Computed values

GaB5Sb5As (Cm) / GGA-PBE / enthalpy of formation: 0.3 eV atom⁻¹
InSb3Se4TeS, atomically thin sheet / GGA-PBE (remark: doubtful: it includes the strain energy of another functional's geometry) / enthalpy of formation: -0.2 eV atom⁻¹
HfIrSi2 (Pmn21) / SevenNet-0 (machine-learned potential) / enthalpy of formation: -0.7 eV atom⁻¹
TiBrCl (P4/nmm) / PET-OMat-S (machine-learned potential) / enthalpy of formation: -1.1 eV atom⁻¹
In4GaP2As3 (Imm2) / r²SCAN (remark: doubtful: it includes the strain energy of another functional's geometry) / enthalpy of formation: -0.4 eV atom⁻¹
TiSiN2O (Cc) / optB86b-vdW / enthalpy of formation: -1.8 eV atom⁻¹
Sc2AlN3 (C2/m) / GGA-PBEsol / enthalpy of formation: -1.8 eV atom⁻¹
In3Al2As2Sb3 (Imm2) / PBE+D3(BJ) (remark: doubtful: it includes the strain energy of another functional's geometry) / enthalpy of formation: -0.1 eV atom⁻¹